DFT results

Crystal, Space group, Theory, Result
tetragonal Li2PrGe2, "I4/mmm, #139", r2SCAN meta-GGA, volume 20.0 Å³ per atom
monoclinic Mg2CdBe2Te5, "P2_1, #4", r2SCAN+rVV10, calculated band gap 2.72 eV